Relaxed structures from a DFT study of Mo on Si's site at the Lomer edge dislocation in Si (Fd-3m)

They can include metastable forms and reference structures, such as a clean host or a free molecule. Learned potentials proposed many of the starting structures, and made any amorphous part.

The defect in the dipole's cell (MoSi559, net moment 2 μB), relaxed in r2SCAN:
560
Lattice="19.118 -19.3038 -1.9265 19.1181 19.3038 1.9234 0 0 15.3992" pbc="T T T"
Si 19.198 -17.251 -0.001
Si 21.216 -15.869 -0.002
Si 17.389 -15.845 -0.001
Si 23.481 -11.75 0.008
Si 15.889 -11.692 0.007
Si 19.632 -11.749 0.001
Si 12.132 -11.552 -0.003
Si 21.564 -10.369 0.013
Si 25.451 -10.37 -0.002
Si 10.198 -10.291 -0.001
Si 14.057 -10.289 -0.003
Si 17.781 -10.337 0.017
Si 8.272 -6.473 -0.001
Si 12.113 -6.47 -0.001
Si 15.824 -6.303 0.004
Si 23.394 -6.171 -0.004
Si 27.35 -6.034 -0.003
Si 31.275 -6.034 -0.003
Si 10.192 -5.238 -0.001
Si 6.489 -5.024 -0.001
Si 13.894 -5.02 0
Si 17.541 -4.771 0.02
Si 21.398 -4.801 -0.001
Si 25.284 -4.741 -0.003
Si 33.337 -4.74 -0.002
Si 29.312 -4.571 -0.003
Si 9.001 -1.245 -0.001
Si 11.383 -1.243 -0.001
Si 5.411 -0.767 0
Si 14.968 -0.755 -0.001
Si 1.54 -0.711 0
Si 18.847 -0.706 -0.001
Si 22.721 -0.665 -0.002
Si 35.903 -0.667 -0.003
Si 26.663 -0.543 -0.003
Si 31.961 -0.544 -0.003
Si 19.487 -6.127 0.086
Si 18.848 -18.595 1.923
Si 17.579 -14.49 1.925
Si 21.396 -14.501 1.925
Si 19.532 -13.113 1.925
Si 23.402 -13.148 1.93
Si 15.822 -13.002 1.93
Si 10.195 -9.011 1.924
Si 14.051 -9.008 1.924
Si 17.78 -8.984 1.928
Si 21.554 -8.956 1.922
Si 25.449 -8.934 1.922
Si 29.312 -8.925 1.922
Si 8.263 -7.747 1.924
Si 12.127 -7.746 1.923
Si 15.894 -7.62 1.925
Si 19.626 -7.568 1.945
Si 23.469 -7.569 1.922
Si 27.375 -7.482 1.922
Si 10.192 -3.992 1.924
Si 6.582 -3.723 1.924
Si 13.802 -3.717 1.924
Si 17.367 -3.427 1.942
Si 21.22 -3.428 1.927
Si 25.162 -3.34 1.922
Si 33.463 -3.342 1.922
Si 29.313 -3.109 1.922
Si 8.503 -2.478 1.924
Si 11.879 -2.476 1.925
Si 4.986 -2.099 1.925
Si 15.383 -2.078 1.933
Si 19.198 -2.048 1.924
Si 23.059 -2.012 1.925
Si 35.569 -2.021 1.922
Si 27.057 -1.893 1.922
Si 31.567 -1.895 1.922
Si 7.939 1.894 1.924
Si 12.446 1.899 1.924
Si 3.938 2.019 1.925
Si 16.449 2.025 1.924
Si 20.308 2.057 1.923
Si 24.105 2.101 1.923
Si 34.52 2.098 1.922
Si 27.624 2.48 1.922
Si 31.001 2.478 1.922
Si 10.192 3.112 1.924
Si 6.044 3.341 1.925
Si 14.342 3.345 1.924
Si 18.291 3.439 1.924
Si 22.118 3.463 1.923
Si 25.702 3.724 1.923
Si 32.923 3.721 1.922
Si 29.314 3.994 1.922
Si 8.259 7.484 1.924
Si 12.132 7.484 1.924
Si 16.038 7.571 1.924
Si 19.88 7.564 1.923
Si 23.614 7.625 1.922
Si 27.383 7.749 1.922
Si 10.196 8.928 1.924
Si 14.058 8.936 1.924
Si 17.956 8.957 1.924
Si 21.725 8.985 1.923
Si 25.459 9.011 1.923
Si 23.68 12.993 1.923
Si 16.111 13.137 1.924
Si 19.976 13.109 1.924
Si 18.112 14.497 1.924
Si 21.928 14.487 1.923
Si 19.198 -17.252 3.849
Si 21.215 -15.871 3.849
Si 17.389 -15.846 3.849
Si 15.891 -11.683 3.85
Si 19.627 -11.741 3.847
Si 23.469 -11.735 3.848
Si 12.127 -11.555 3.849
Si 25.448 -10.369 3.847
Si 10.195 -10.291 3.849
Si 14.051 -10.292 3.848
Si 17.781 -10.322 3.85
Si 21.551 -10.347 3.847
Si 8.273 -6.473 3.849
Si 12.115 -6.471 3.848
Si 15.824 -6.307 3.849
Si 23.396 -6.166 3.847
Si 27.35 -6.034 3.847
Si 31.274 -6.034 3.847
Si 10.194 -5.238 3.849
Si 6.49 -5.024 3.849
Si 13.896 -5.02 3.848
Si 17.574 -4.81 3.849
Si 21.394 -4.806 3.847
Si 25.287 -4.738 3.847
Si 33.337 -4.74 3.847
Si 29.312 -4.571 3.847
Si 9 -1.246 3.849
Si 11.382 -1.242 3.85
Si 5.41 -0.767 3.85
Si 1.54 -0.711 3.85
Si 18.848 -0.705 3.849
Si 35.903 -0.668 3.847
Si 26.664 -0.543 3.847
Si 31.96 -0.544 3.847
Si 7.545 0.544 3.849
Si 3.603 0.666 3.85
Si 16.782 0.672 3.849
Si 20.657 0.716 3.849
Si 24.53 0.77 3.849
Si 34.095 0.765 3.847
Si 28.121 1.247 3.847
Si 30.503 1.245 3.847
Si 10.193 4.574 3.849
Si 14.218 4.742 3.849
Si 18.112 4.811 3.848
Si 21.93 4.819 3.848
Si 25.61 5.026 3.847
Si 33.012 5.018 3.85
Si 29.315 5.241 3.846
Si 8.232 6.036 3.849
Si 12.156 6.037 3.849
Si 16.11 6.169 3.849
Si 19.977 6.198 3.848
Si 23.682 6.313 3.847
Si 27.394 6.474 3.847
Si 31.236 6.476 3.846
Si 17.956 10.348 3.849
Si 21.724 10.321 3.848
Si 25.458 10.294 3.848
Si 14.058 10.371 3.849
Si 16.038 11.735 3.849
Si 19.879 11.742 3.848
Si 23.614 11.681 3.848
Si 12.131 11.822 3.849
Si 22.117 15.843 3.848
Si 18.291 15.868 3.849
Si 20.308 17.25 3.848
Si 19.528 -6.191 3.859
Si 14.965 -0.751 3.855
Si 22.721 -0.662 3.85
Si 12.833 0.552 3.852
Si 6.175 4.733 3.853
Si 18.848 -18.596 5.773
Si 17.579 -14.488 5.773
Si 21.394 -14.498 5.773
Si 19.531 -13.108 5.773
Si 23.396 -13.138 5.772
Si 15.824 -12.996 5.773
Si 10.195 -9.011 5.774
Si 14.051 -9.008 5.773
Si 17.782 -8.985 5.773
Si 21.551 -8.956 5.772
Si 25.448 -8.934 5.772
Si 29.312 -8.925 5.772
Si 8.263 -7.747 5.774
Si 12.127 -7.745 5.774
Si 15.894 -7.621 5.773
Si 19.626 -7.564 5.773
Si 23.468 -7.569 5.772
Si 27.375 -7.482 5.772
Si 10.193 -3.993 5.774
Si 6.582 -3.724 5.774
Si 13.803 -3.719 5.773
Si 17.385 -3.454 5.773
Si 21.213 -3.434 5.772
Si 25.162 -3.34 5.772
Si 33.462 -3.342 5.772
Si 29.312 -3.109 5.772
Si 8.504 -2.48 5.773
Si 11.88 -2.476 5.774
Si 4.986 -2.1 5.774
Si 15.396 -2.092 5.773
Si 19.196 -2.05 5.773
Si 23.054 -2.018 5.772
Si 35.568 -2.021 5.772
Si 27.056 -1.893 5.772
Si 31.567 -1.895 5.772
Si 7.94 1.892 5.776
Si 12.442 1.903 5.774
Si 3.938 2.018 5.775
Si 16.45 2.026 5.773
Si 20.308 2.06 5.773
Si 24.106 2.103 5.773
Si 34.52 2.098 5.772
Si 27.624 2.481 5.772
Si 30.999 2.475 5.774
Si 10.191 3.114 5.774
Si 6.046 3.337 5.777
Si 14.342 3.345 5.774
Si 18.291 3.441 5.773
Si 22.119 3.464 5.773
Si 25.703 3.726 5.772
Si 32.921 3.718 5.774
Si 29.314 3.994 5.772
Si 8.257 7.484 5.774
Si 12.13 7.485 5.774
Si 16.037 7.571 5.774
Si 19.88 7.564 5.773
Si 23.614 7.624 5.773
Si 27.382 7.748 5.772
Si 10.194 8.928 5.774
Si 14.057 8.936 5.774
Si 17.956 8.957 5.774
Si 21.724 8.985 5.773
Si 25.458 9.011 5.773
Si 23.681 12.993 5.772
Si 16.111 13.137 5.774
Si 19.976 13.109 5.773
Si 18.112 14.497 5.773
Si 21.928 14.487 5.773
Si 19.198 -17.252 7.697
Si 21.216 -15.871 7.696
Si 17.389 -15.845 7.696
Si 15.891 -11.683 7.697
Si 19.627 -11.741 7.698
Si 23.469 -11.735 7.697
Si 12.127 -11.555 7.698
Si 25.448 -10.369 7.697
Si 10.195 -10.291 7.699
Si 14.05 -10.292 7.698
Si 17.78 -10.322 7.697
Si 21.551 -10.347 7.697
Si 8.273 -6.473 7.699
Si 12.115 -6.471 7.699
Si 15.824 -6.307 7.698
Si 19.528 -6.191 7.686
Si 23.396 -6.166 7.697
Si 27.35 -6.034 7.697
Si 31.274 -6.034 7.697
Si 10.194 -5.238 7.699
Si 6.49 -5.024 7.699
Si 13.896 -5.02 7.699
Si 17.574 -4.81 7.697
Si 21.394 -4.806 7.698
Si 25.287 -4.738 7.697
Si 33.337 -4.74 7.697
Si 29.312 -4.571 7.697
Si 9.001 -1.248 7.698
Si 11.382 -1.242 7.698
Si 5.411 -0.768 7.699
Si 14.965 -0.751 7.691
Si 1.54 -0.712 7.699
Si 18.848 -0.705 7.697
Si 22.721 -0.662 7.695
Si 35.902 -0.669 7.696
Si 26.663 -0.543 7.697
Si 31.96 -0.545 7.697
Si 7.546 0.541 7.699
Si 12.833 0.552 7.696
Si 3.604 0.664 7.699
Si 16.782 0.672 7.697
Si 20.657 0.716 7.696
Si 24.53 0.77 7.697
Si 34.095 0.765 7.696
Si 28.119 1.247 7.697
Si 30.5 1.242 7.697
Si 10.192 4.574 7.699
Si 6.17 4.739 7.699
Si 14.218 4.742 7.699
Si 18.112 4.811 7.699
Si 21.929 4.819 7.698
Si 25.609 5.026 7.698
Si 33.014 5.021 7.697
Si 29.313 5.239 7.697
Si 8.231 6.037 7.699
Si 12.155 6.037 7.699
Si 16.11 6.169 7.699
Si 19.977 6.198 7.698
Si 23.681 6.312 7.698
Si 27.393 6.474 7.698
Si 31.234 6.474 7.697
Si 17.956 10.348 7.699
Si 21.724 10.321 7.698
Si 25.457 10.294 7.698
Si 14.057 10.371 7.699
Si 16.038 11.735 7.699
Si 19.879 11.742 7.698
Si 23.613 11.681 7.697
Si 12.131 11.822 7.699
Si 22.117 15.842 7.698
Si 18.291 15.867 7.698
Si 20.308 17.249 7.698
Si 18.849 -18.595 9.623
Si 17.579 -14.49 9.621
Si 21.396 -14.501 9.62
Si 19.532 -13.113 9.62
Si 23.402 -13.148 9.614
Si 15.822 -13.002 9.617
Si 10.196 -9.011 9.624
Si 14.051 -9.008 9.623
Si 17.78 -8.984 9.618
Si 21.554 -8.956 9.622
Si 25.449 -8.934 9.622
Si 29.312 -8.925 9.622
Si 8.263 -7.747 9.624
Si 12.127 -7.745 9.624
Si 15.894 -7.62 9.622
Si 19.626 -7.568 9.6
Si 23.469 -7.569 9.622
Si 27.375 -7.482 9.622
Si 10.192 -3.993 9.624
Si 6.582 -3.724 9.624
Si 13.802 -3.717 9.623
Si 17.367 -3.427 9.603
Si 21.22 -3.428 9.619
Si 25.162 -3.34 9.622
Si 33.463 -3.342 9.622
Si 29.312 -3.109 9.622
Si 8.503 -2.479 9.624
Si 11.879 -2.476 9.623
Si 4.986 -2.1 9.624
Si 15.383 -2.078 9.613
Si 19.198 -2.048 9.622
Si 23.059 -2.013 9.62
Si 35.569 -2.021 9.622
Si 27.057 -1.893 9.622
Si 31.567 -1.895 9.622
Si 7.941 1.892 9.622
Si 12.446 1.899 9.623
Si 3.939 2.018 9.623
Si 16.449 2.024 9.623
Si 20.308 2.057 9.623
Si 24.105 2.101 9.623
Si 34.52 2.098 9.621
Si 27.624 2.481 9.622
Si 30.999 2.475 9.621
Si 10.192 3.112 9.623
Si 6.046 3.337 9.621
Si 14.343 3.344 9.623
Si 18.29 3.439 9.623
Si 22.118 3.463 9.623
Si 25.702 3.724 9.622
Si 32.92 3.718 9.62
Si 29.314 3.994 9.623
Si 8.257 7.484 9.623
Si 12.131 7.485 9.624
Si 16.037 7.571 9.624
Si 19.88 7.564 9.623
Si 23.614 7.625 9.623
Si 27.382 7.748 9.622
Si 10.194 8.928 9.624
Si 14.057 8.936 9.624
Si 17.956 8.957 9.624
Si 21.724 8.985 9.623
Si 25.458 9.011 9.623
Si 23.681 12.993 9.622
Si 16.111 13.137 9.624
Si 19.976 13.108 9.623
Si 18.112 14.497 9.623
Si 21.928 14.487 9.623
Si 19.198 -17.251 11.547
Si 21.216 -15.869 11.547
Si 17.389 -15.845 11.547
Si 23.481 -11.75 11.536
Si 15.889 -11.692 11.54
Si 19.632 -11.749 11.545
Si 21.564 -10.369 11.531
Si 25.451 -10.37 11.546
Si 10.197 -10.291 11.549
Si 14.057 -10.289 11.55
Si 17.781 -10.337 11.529
Si 8.273 -6.473 11.549
Si 12.113 -6.47 11.548
Si 15.824 -6.303 11.543
Si 23.394 -6.171 11.548
Si 19.488 -6.127 11.46
Si 27.35 -6.034 11.547
Si 31.275 -6.034 11.547
Si 10.192 -5.238 11.549
Si 6.489 -5.024 11.549
Si 13.894 -5.02 11.547
Si 17.541 -4.771 11.525
Si 21.398 -4.801 11.546
Si 25.284 -4.741 11.547
Si 33.337 -4.74 11.547
Si 29.312 -4.571 11.547
Si 9.001 -1.246 11.548
Si 11.383 -1.243 11.549
Si 5.411 -0.767 11.549
Si 14.968 -0.755 11.547
Si 1.54 -0.711 11.549
Si 18.847 -0.706 11.547
Si 22.721 -0.665 11.548
Si 35.903 -0.668 11.546
Si 26.663 -0.543 11.547
Si 31.96 -0.544 11.547
Si 7.545 0.544 11.548
Si 12.836 0.55 11.548
Si 3.604 0.666 11.549
Si 16.782 0.672 11.547
Si 20.657 0.714 11.547
Si 24.529 0.768 11.548
Si 34.095 0.765 11.546
Si 28.121 1.246 11.547
Si 30.503 1.244 11.548
Si 10.194 4.573 11.548
Si 6.175 4.733 11.544
Si 14.218 4.742 11.548
Si 18.112 4.809 11.548
Si 21.929 4.818 11.548
Si 25.61 5.025 11.547
Si 33.012 5.018 11.544
Si 29.315 5.241 11.548
Si 8.233 6.035 11.548
Si 12.156 6.036 11.548
Si 16.11 6.169 11.548
Si 19.977 6.197 11.548
Si 23.682 6.312 11.547
Si 27.393 6.473 11.547
Si 31.236 6.476 11.548
Si 17.956 10.348 11.549
Si 21.724 10.321 11.548
Si 25.458 10.294 11.548
Si 14.058 10.371 11.549
Si 16.038 11.735 11.549
Si 19.879 11.742 11.548
Si 23.614 11.681 11.547
Si 12.131 11.822 11.549
Si 22.117 15.842 11.548
Si 18.291 15.867 11.548
Si 20.308 17.249 11.548
Si 12.132 -11.552 11.55
Si 18.849 -18.594 13.473
Si 17.579 -14.489 13.472
Si 21.396 -14.499 13.472
Si 19.531 -13.111 13.472
Si 23.397 -13.139 13.472
Si 15.828 -12.994 13.473
Si 10.2 -9.01 13.473
Si 14.065 -8.999 13.473
Si 17.762 -9.037 13.473
Si 21.611 -9.019 13.472
Si 25.465 -8.934 13.472
Si 29.319 -8.926 13.472
Si 8.266 -7.747 13.474
Si 12.133 -7.745 13.473
Si 15.913 -7.603 13.473
Si 23.483 -7.576 13.471
Mo 19.652 -7.516 13.473
Si 27.386 -7.482 13.472
Si 10.192 -3.992 13.473
Si 6.582 -3.723 13.474
Si 13.804 -3.72 13.473
Si 17.377 -3.442 13.472
Si 21.208 -3.435 13.472
Si 25.159 -3.342 13.472
Si 33.463 -3.342 13.472
Si 29.312 -3.109 13.472
Si 8.503 -2.478 13.473
Si 11.881 -2.477 13.474
Si 4.986 -2.099 13.474
Si 15.391 -2.087 13.473
Si 19.195 -2.048 13.473
Si 23.051 -2.021 13.472
Si 35.569 -2.021 13.471
Si 27.054 -1.894 13.472
Si 31.567 -1.894 13.472
Si 7.939 1.894 13.473
Si 12.445 1.899 13.473
Si 3.938 2.019 13.474
Si 16.45 2.024 13.473
Si 20.308 2.057 13.473
Si 24.105 2.101 13.473
Si 34.52 2.098 13.471
Si 27.624 2.48 13.472
Si 31.001 2.477 13.472
Si 10.192 3.112 13.473
Si 6.045 3.341 13.473
Si 14.343 3.344 13.473
Si 18.291 3.439 13.473
Si 22.118 3.462 13.473
Si 25.702 3.724 13.472
Si 32.923 3.721 13.472
Si 29.314 3.994 13.472
Si 8.259 7.483 13.473
Si 12.132 7.484 13.473
Si 16.038 7.571 13.473
Si 19.88 7.564 13.473
Si 23.614 7.624 13.472
Si 27.383 7.748 13.472
Si 10.196 8.928 13.473
Si 14.058 8.936 13.473
Si 17.956 8.957 13.473
Si 21.725 8.985 13.473
Si 25.459 9.01 13.472
Si 23.68 12.993 13.473
Si 16.111 13.137 13.474
Si 19.976 13.109 13.473
Si 18.112 14.497 13.473
Si 21.928 14.487 13.473
Si 7.545 0.544 15.399
Si 12.836 0.55 15.398
Si 3.604 0.666 15.399
Si 16.782 0.672 15.398
Si 20.657 0.714 15.398
Si 24.529 0.768 15.397
Si 34.096 0.766 15.396
Si 28.121 1.246 15.396
Si 30.503 1.245 15.397
Si 10.193 4.573 15.398
Si 6.171 4.739 15.398
Si 14.218 4.742 15.398
Si 18.112 4.809 15.398
Si 21.929 4.818 15.398
Si 25.61 5.025 15.397
Si 33.017 5.024 15.396
Si 29.315 5.24 15.397
Si 8.232 6.036 15.398
Si 12.156 6.037 15.398
Si 16.11 6.169 15.398
Si 19.977 6.197 15.398
Si 23.682 6.312 15.397
Si 27.394 6.473 15.397
Si 31.236 6.475 15.396
Si 17.958 10.348 15.398
Si 21.725 10.321 15.397
Si 25.46 10.294 15.397
Si 14.061 10.371 15.398
Si 16.04 11.735 15.398
Si 19.88 11.742 15.398
Si 23.615 11.681 15.397
Si 12.136 11.822 15.398
Si 22.117 15.843 15.398
Si 18.291 15.868 15.398
Si 20.308 17.25 15.398
